{"formula": "gas-phase dissociation Mo(iPrCp)H2⁻ → MoH2⁻ + iPrCp", "xc": "ωB97M-V//ωB97X-D3(BJ)", "remark": "not checked against measurements; a ground state's spin is unsure", "ΔE_diss(0 K) [eV]": 3.60}
{"formula": "formation of the F⁺ fragment ion from gaseous FeOF⁺ by neutral loss of FeO", "xc": "ωB97M-V//ωB97X-D3(BJ)", "remark": "not checked against measurements; the double hybrid and the other functionals disagree; a ground state's spin is unsure", "ΔE_diss(0 K) [eV]": 11.53}
{"formula": "gas-phase dissociation SiF2(NHtBu)⁺ → SiF2⁺ + NHtBu", "xc": "ωB97M-V//ωB97X-D3(BJ)", "remark": "not checked against measurements", "ΔE_diss(0 K) [eV]": 6.03}
{"formula": "gas-phase dissociation GeMe2I2⁻ → GeMeI2⁻ + CH3", "xc": "ωB97M-V//ωB97X-D3(BJ)", "remark": "not checked against measurements", "ΔE_diss(0 K) [eV]": 1.35}
{"formula": "gas-phase dissociation AlMe(AsH3)⁻ → Al(AsH3)⁻ + CH3", "xc": "ωB97M-V//ωB97X-D3(BJ)", "remark": "not checked against measurements; more diffuse functions might bind the anion more; the ion is at best metastable", "ΔE_diss(0 K) [eV]": 2.57}
{"formula": "gas-phase dissociation SiCl(OMe)⁻ → Si(OMe) + Cl⁻", "xc": "ωB97M-V//ωB97X-D3(BJ)", "remark": "not checked against measurements", "ΔE_diss(0 K) [eV]": 1.49}
{"formula": "gas-phase fragmentation of the MoBr₄⁻ anion to MoBr₃⁻ and atomic bromine", "xc": "ωB97M-V//ωB97X-D3(BJ)", "remark": "not checked against measurements", "ΔE_diss(0 K) [eV]": 2.92}
{"formula": "the gas-phase dissociation SiF2(OSiMe3)⁻ → SiF2⁻ + OSiMe3", "xc": "ωB97M-V//ωB97X-D3(BJ)", "remark": "not checked against measurements", "ΔE_diss(0 K) [eV]": 5.51}
{"formula": "gas-phase dissociation Ti(C5Me5)(OMe)3⁺ → Ti(C5Me5)(OMe)2⁺ + OCH3", "xc": "ωB97M-V//ωB97X-D3(BJ)", "remark": "not checked against measurements", "ΔE_diss(0 K) [eV]": 2.46}
{"formula": "gas-phase fragmentation of the RhOCl⁻ anion to RhO⁻ and atomic chlorine", "xc": "ωB97M-V//ωB97X-D3(BJ)", "remark": "not checked against measurements", "ΔE_diss(0 K) [eV]": 5.05}
{"formula": "In(NH₂)₂⁺ + NH₂ dissociation channel of isolated In(NH₂)₃⁺", "xc": "ωB97M-V//ωB97X-D3(BJ)", "remark": "not checked against measurements", "ΔE_diss(0 K) [eV]": 1.29}
{"formula": "dissociation of gas-phase PbS₂⁺ into PbS⁺ and S", "xc": "ωB97M-V//ωB97X-D3(BJ)", "remark": "not checked against measurements", "ΔE_diss(0 K) [eV]": 1.06}
{"formula": "formation of the Bi(SiH₃)⁻ product ion from gas-phase Bi(SiH₃)₂⁻ by SiH₃ loss", "xc": "ωB97M-V//ωB97X-D3(BJ)", "remark": "not checked against measurements", "ΔE_diss(0 K) [eV]": 2.33}
{"formula": "gas-phase dissociation PCl2(OEt)⁻ → PCl(OEt)⁻ + Cl", "xc": "ωB97M-V//ωB97X-D3(BJ)", "remark": "not checked against measurements", "ΔE_diss(0 K) [eV]": 3.31}
{"formula": "the gas-phase dissociation SiHI2⁻ → SiHI + I⁻", "xc": "ωB97M-V//ωB97X-D3(BJ)", "remark": "not checked against measurements", "ΔE_diss(0 K) [eV]": 1.69}
{"formula": "gas-phase dissociation ZnMe(nBu)⁺ → ZnMe⁺ + nBu", "xc": "ωB97M-V//ωB97X-D3(BJ)", "remark": "not checked against measurements", "ΔE_diss(0 K) [eV]": 1.88}